We ran PBEsol ΔSCF on r2SCAN+rVV10 geometries on an F atom (in F5Mo; bonded to Mo) of reacted MoF6 (split into F5Mo (on Co) and F (on Co)) on clean (0001) surface of cobalt (adsorbed at a surface density of 1.19 × 10¹⁴ per cm²) (remark: its lab check passed, but had no case like this; other products may be lower) and found that its core-level F 1s binding energy (from the Fermi level, calibrated to one measured line) is 683.70 eV.

When an F atom (bonded to Si of the surface; level with the adsorbate-free surface's top heavy atom) of reacted F2 (split into 2 × F (on Si)) on SiO2 (amorphous, dried, strained and exposed Si, free OH: 1.4/nm²) (adsorbed at a surface density of 0.69 × 10¹⁴ per cm²) is calculated with PBEsol ΔSCF on r2SCAN+rVV10 geometries (remark: its lab check passed, but had no case like this; one small patch, and a learned potential made the glass; the surface is metastable, as it has a lower form; other products may be lower), the core-level F 1s binding energy (from the vacuum level of the adsorbate-free surface, calibrated to one measured line) is 692.26 eV.

We ran r2SCAN ΔSCF on r2SCAN+rVV10 geometries on an F atom (in F5Mo; bonded to Mo; F-Mo 1.90 Å; one of 4 alike) of the adsorbed product of the step N-H* + MoF6 → N-MoF5* + HF on β-Si3N4(0001) surface with 6.0 NH2 and 6.0 NH groups per nm² (adsorbed at a surface density of 0.67 × 10¹⁴ per cm²) (remark: its lab check passed, but had no case like this; the product may have lower forms) and found that its core-level F 1s binding energy (from the vacuum level of the adsorbate-free surface, calibrated to one measured line) is 687.89 eV.

When an added F atom (bonded to 1 Si at 1.61 Å; 0.7 Å into the amorphous SiO2 from the interface) at a Si dangling bond (backed by three Si) with added F (charge 0; at the interface) in a stack of SiO2 on Si(001) is calculated with PBEsol ΔSCF on HSE06 geometries (remark: atoms' shifts narrowly missed their lab check; one small model of the interface), the core-level F 1s binding energy (from the valence band maximum of Si, calibrated to one measured line) is 685.40 eV.

We ran HSE06 ΔSCF on r2SCAN+rVV10 geometries on a surface F atom (bonded to Hf; 0.5 Å below the adsorbate-free surface's top heavy atom) beside intact adsorbed EtSH on fluorinated monoclinic HfO2(-111), with 18.3 F per nm² (coverage 0.76 per nm²) (remark: its lab check passed, but had no case like this; the surface is metastable, as it has a lower form; a bond of the surface opens) and found that its core-level F 1s binding energy (from the vacuum level of the adsorbate-free surface, calibrated to one measured line) is 691.15 eV.

We ran PBEsol ΔSCF on r2SCAN+rVV10 geometries on an F atom (bonded to Si; F-Si 1.57 Å; one of 2 alike) of intact adsorbed SiF4 on Mo(110) with one threefold-site O atom per two top-layer Mo atoms (2×1 periodicity) (adsorbed at a surface density of 0.89 × 10¹⁴ per cm²) (remark: its lab check passed, but had no case like this; partly dissociated, with a bond stretched by over 18%; at best metastable, as a reacted form is lower) and found that its core-level F 1s binding energy (from the Fermi level, calibrated to one measured line) is 686.11 eV.

When an F atom (in HF, which has no bond to the surface; bonded to H; donating an H bond to O) of reacted ClF3 (split into Cl (on Ti), 2 × F (on Ti) and HF (with H from the slab, with no bond to the surface)) on TiN(111), with a full layer of O in the places of the next N, and H on one O in three (coverage 1.08 per nm²) is calculated with RPBE ΔSCF on r2SCAN+rVV10 geometries (remark: its lab check passed, but had no case like this; an idealized termination; other products may be lower), the core-level F 1s binding energy (from the Fermi level, calibrated to one measured line) is 685.58 eV.

When an F atom (bonded to 2 Ti of the surface) of reacted F2 (split into 2 × F (on Ti)) on clean anatase TiO2(101) (adsorbed at a surface density of 0.86 × 10¹⁴ per cm²) is calculated with PBEsol ΔSCF on r2SCAN+rVV10 geometries (remark: its lab check passed, but had no case like this; other products may be lower), the core-level F 1s binding energy (from the vacuum level of the adsorbate-free surface, calibrated to one measured line) is 690.18 eV.

We ran r2SCAN ΔSCF on r2SCAN+rVV10 geometries on a surface F atom (bonded to 2 Y; level with the surface's top heavy atom; one of 2 alike) of fluorinated bixbyite Y2O3(111) with a bridging fluorine density of 3.1 × 10¹⁴ cm⁻² (remark: its lab check passed, but had no case like this) and found that its core-level F 1s binding energy (from the vacuum level, calibrated to one measured line) is 689.05 eV.

We ran r2SCAN ΔSCF on r2SCAN+rVV10 geometries on an F atom (bonded to 3 Ru of the surface) of reacted SF4 (split into F3S (on Ru) and F (on Ru)) on clean (0001) surface of ruthenium (adsorbed at a surface density of 0.99 × 10¹⁴ per cm²) (remark: its lab check passed, but had no case like this; other products may be lower) and found that its core-level F 1s binding energy (from the Fermi level, calibrated to one measured line) is 683.09 eV.

We ran HSE06 ΔSCF on r2SCAN+rVV10 geometries on an F atom (bonded to Si, and to Al of the surface; F-Si 1.89 Å, F-surface Al 1.76 Å) of intact adsorbed SiF4 on Al2O3(0001) (α phase, clean surface) (adsorbed at a surface density of 0.73 × 10¹⁴ per cm²) (remark: its lab check passed, but had no case like this; partly dissociated, with a bond stretched by over 18%; a bond of the surface opens) and found that its core-level F 1s binding energy (from the vacuum level of the adsorbate-free surface, calibrated to one measured line) is 692.05 eV.

When an F atom (bonded to C; one of 2 alike) of intact adsorbed CF2 on bare Ir(111) (coverage 0.98 per nm²) is calculated with r2SCAN ΔSCF on r2SCAN+rVV10 geometries (remark: its lab check passed, but had no case like this), the core-level F 1s binding energy (from the Fermi level, calibrated to one measured line) is 685.32 eV.

We ran RPBE ΔSCF on r2SCAN+rVV10 geometries on an F atom (in C2F3O; bonded to C; one of 3 alike) of reacted CF3COOH (split into OH (on Si) and C2F3O (on Ni and Si)) on bare NiSi(010), in the setting Pnma, whose b is the shortest axis (coverage 0.89 per nm²) (remark: its lab check passed, but had no case like this; the thin slab distorts; the surface is metastable, as it has a lower form; other products may be lower) and found that its core-level F 1s binding energy (from the Fermi level, calibrated to one measured line) is 686.71 eV.

When an F atom (bonded to Sn; one of 4 alike) of gaseous tin tetrafluoride (SnF4) (isolated-molecule calculation) is calculated with r2SCAN ΔSCF on r2SCAN+rVV10 geometries, the core-level F 1s binding energy (from the vacuum level, calibrated to one measured line) is 692.91 eV, the core-level F 1s binding-energy shift (relative to F bonded to H in gaseous HF) is -1.40 eV, the initial-state part of the F 1s shift (relative to F bonded to H in gaseous HF) is 0.64 eV and the final-state (screening) part of the F 1s shift (relative to F bonded to H in gaseous HF) is -2.04 eV.

We ran r2SCAN ΔSCF on r2SCAN+rVV10 geometries on an F atom (bonded to Si; one of 2 alike) of intact adsorbed SiF4 on pristine AlN (10-10) facet (adsorbed at a surface density of 1.08 × 10¹⁴ per cm²) (remark: its lab check passed, but had no case like this; at best metastable, as a reacted form is lower; less sure, as electrons probably drifted into a level that the hole pulls down) and found that its core-level F 1s binding energy (from the vacuum level of the adsorbate-free surface, calibrated to one measured line) is 694.02 eV.

When an F atom (in ClF, which has no bond to the surface; bonded to Cl) of reacted ClF3 (split into ClF (with no bond to the surface) and 2 × F (on Si)) on H-terminated Si(111) (one H per top-layer Si atom) (adsorbed at a surface density of 0.87 × 10¹⁴ per cm²) is calculated with HSE06 ΔSCF on r2SCAN+rVV10 geometries (remark: other products may be lower; less sure, as electrons probably drifted into a level that the hole pulls down; a charge-transfer final state, so the main line may lie higher), the core-level F 1s binding energy (from the vacuum level of the adsorbate-free surface, calibrated to one measured line) is 689.84 eV.

We ran PBEsol ΔSCF on r2SCAN+rVV10 geometries on an F atom (bonded to B; one of 2 alike) of intact adsorbed BF3 on am-InGaZnO4 with a surface OH concentration of 6.9 per nm² (adsorbed at a surface density of 0.86 × 10¹⁴ per cm²) (remark: its lab check passed, but had no case like this; one small patch, and a learned potential made the glass; the surface is metastable, as it has a lower form; partly dissociated, with a bond stretched by over 18%; a bond of the surface opens) and found that its core-level F 1s binding energy (from the vacuum level of the adsorbate-free surface, calibrated to one measured line) is 690.76 eV.

We ran PBEsol ΔSCF on r2SCAN+rVV10 geometries on an F atom (bonded to Al and 2 Ru of the surface) of reacted SF4 (split into FS (on Ru), F (on Al) and 2 × F (on Al and Ru)) on bare RuAl(110) (coverage 1.00 per nm²) (remark: its lab check passed, but had no case like this; other products may be lower) and found that its core-level F 1s binding energy (from the Fermi level, calibrated to one measured line) is 684.31 eV.

We ran r2SCAN ΔSCF on r2SCAN+rVV10 geometries on an F atom (bonded to 3 Rh of the surface; one of 2 alike) of reacted NF3 (split into N (on Rh) and 3 × F (on Rh)) on clean (111) surface of rhodium (adsorbed at a surface density of 1.01 × 10¹⁴ per cm²) (remark: its lab check passed, but had no case like this; other products may be lower) and found that its core-level F 1s binding energy (from the Fermi level, calibrated to one measured line) is 682.63 eV.

When an F atom (bonded to Zr of the surface; accepting an H bond from O) of reacted HF (split into F (on Zr) and H (on O)) on hydroxylated monoclinic ZrO2(-111), with 4.5 bridging OH per nm² (coverage 0.75 per nm²) is calculated with r2SCAN ΔSCF on r2SCAN+rVV10 geometries (remark: its lab check passed, but had no case like this; other products may be lower), the core-level F 1s binding energy (from the vacuum level of the adsorbate-free surface, calibrated to one measured line) is 688.84 eV.

When an F atom (bonded to Si; one of 2 alike) of intact adsorbed SiF4 on pristine NiAl (110) facet (adsorbed at a surface density of 1.08 × 10¹⁴ per cm²) is calculated with RPBE ΔSCF on r2SCAN+rVV10 geometries (remark: its lab check passed, but had no case like this; partly dissociated, with a bond stretched by over 18%), the core-level F 1s binding energy (from the Fermi level, calibrated to one measured line) is 685.66 eV.

We ran PBEsol ΔSCF on r2SCAN+rVV10 geometries on an F atom (bonded to Ta of the surface; one of 2 alike) of reacted F2 (split into 2 × F (on Ta)) on clean (100) facet of the cubic polymorph of TaN (distorted structure) (adsorbed at a surface density of 0.65 × 10¹⁴ per cm²) (remark: its lab check passed, but had no case like this; the thin slab distorts; the surface is metastable, as it has a lower form; the slab is probably too thin, so it may be 0.4 eV off; other products may be lower) and found that its core-level F 1s binding energy (from the Fermi level, calibrated to one measured line) is 684.19 eV.

When an F atom (bonded to Cl; F-Cl 1.61 Å) of gaseous chlorine trifluoride (ClF3) (isolated molecule) is calculated with RPBE ΔSCF on r2SCAN+rVV10 geometries, the core-level F 1s binding energy (from the vacuum level, calibrated to one measured line) is 694.48 eV and the core-level F 1s binding-energy shift (relative to F bonded to H in gaseous HF) is 0.17 eV.